crystal; symmetry; system; method; remark; result
α-cristobalite SiO2(101) with 4.9 single silanols per nm²; -; "band of the O-H stretch of hydrogen-bonded OH bonded to Si (the higher in wavenumber of 2 such; one mode per cell) at the reacting site after the step Mg-O-H* + Hf(NMe2)4 → Mg-O-Hf(NMe2)3* + HNMe2 (earlier: MgCp2 binds at O-H and loses Cp as CpH, then H2O replaces the grafted group's Cp with OH, releasing CpH), 1.6 nm² cell"; rev-vdW-DF2; the product may have lower forms; average length of the bonds undergoing the stretching vibration 0.986 angstrom
the aqueous conversion of [CuI2(H2O)]⁻ (distorted trigonal planar, singlet) to [CuI2(H2O)2]⁻ (tetrahedral, singlet); -; balanced by liquid water; r2SCAN-D4/SMD//B3LYP-D4 with no outer waters; not checked against measurements; ΔG°(25 °C) 12.1 kJ mol⁻¹
(Sr, Sn)-codoped w-GaN with Sr on 12.5% and Sn on 12.5% of cation sites; -; 0 GPa, one Ga36Sr6Sn6N48 quasirandom supercell, spatially uniform +P to −P switching through P6_3/mmc; r2SCAN; "the same calculation in r2SCAN+rVV10 missed its lab check; real films switch at far lower fields"; "homogeneous-switching coercive field from the path's steepest slope, forward 35.7 MV/cm; ideal coercive field from the steepest point of the switching energy profile, backward 33.7 MV/cm"
HfSiO4 (hafnium silicate); I41/amd; vacancy–Y defect pair (V(O)–Y(Hf)), net charge +1 e; r2SCAN; -; "Bader charge of one O atom 4.9 Å from the defect center -1.47 e; Bader charge of one O atom 5.2 Å from the defect center -1.61 e; Bader charge of one Si atom 6.3 Å from the defect center 3.19 e"
the gas-phase dissociative electron attachment e⁻ + Mn(CF3)(CO)4 → Mn(CO)4 + CF3⁻; -; -; PBE0-D3(BJ)//ωB97X-D3(BJ); "not checked against measurements; a ground state's spin is unsure"; thermodynamic threshold (T = 0 K) 0.95 eV
an extra Hf atom in hydrogenated amorphous silicon nitride (SiN:H) with 20% H; -; mean over cells' lowest sites; r2SCAN; "not checked against measurements; the glass is a bond-switching model"; "(4+/2+) defect level above the top of the valence band 0.33 eV; (2+/0) defect level above the top of the valence band 1.35 eV"
otherwise bare AlAs(110); -; reaction C2H5* + H* → C2H6(g) (recombinative desorption) at two bonded surface atoms (Al-C2H5 and As-H), 1.36 nm² surface cell; RPBE//r2SCAN+rVV10; "r2SCAN+rVV10 missed its lab check on barriers; a higher saddle may lie on the way"; "ΔE‡ 1.24 eV; Ea,rev (from adsorbed products) 1.64 eV"
Lu2Ni2In; Cmmm; with the a axis shorter than b; r2SCAN; not checked against measurements; "open Fermi surface sheets as a percentage of total Fermi surface area 99 %; fraction of the total Fermi surface area in closed electron pockets 1 %"
Pt-Al compound Pt2Al3; P-3m1; unsupported nanowire of diameter 0.97 nm with its axis along [0001], made, modeled as a periodic Al14Pt10 cell of 24 atoms; PBEsol + non-self-consistent spin-orbit coupling on rescaled r2SCAN geometries; -; N(EF) 0.413 states/(eV atom)
reaction [Pt(C3H4N2)(H2O)3]²⁺ ⇌ [Pt(C3H4N2)(OH)(H2O)2]⁺ + H⁺ in aqueous solution; -; ligand, in any protonation state: imidazole; ωB97M-V/SMD//B3LYP-D4 with no outer waters and a literature proton hydration energy; "this method missed its lab check; the method's mean absolute error on like measurements is 4.1 log units"; "acid dissociation exponent at 25 °C -1.9; standard molar Gibbs energy of reaction at 25 °C -11.1 kJ mol⁻¹"
amorphous In-Ga-Zn oxide (In:Ga:Zn = 1:1:2); -; "Zn atom (bonded to 3 O and 1 H; to 4 O without the defect; 1.81 Å from the defect) at an O vacancy holding one H (charge +1; as H on metal; the missing O was bonded to 1 In and 2 Zn; nearest metals Zn at 1.9 Å, Zn at 1.9 Å, In at 2.8 Å, Ga at 3.2 Å and Ga at 3.4 Å)"; r2SCAN; "such values missed their lab check; a learned potential made the glass"; "⁶⁷Zn NMR quadrupolar coupling parameter C_Q 21.9 MHz; ηQ 0.27"
clean (-111) facet of m-HfO2; -; gain peak (mostly the antisymmetric C-H stretch of CH3 bonded to Si) in the infrared difference spectrum (after less before, reacting groups only, field normal to the surface, 20 cm-1 line width) of the step SiMe3Cl → SiMe3* + Cl*, cell area 1.3 nm²; r2SCAN+rVV10; "not checked against measurements; the product may have lower forms"; increase in infrared intensity per cell (equivalent single line of the same height) 6.2 km/mol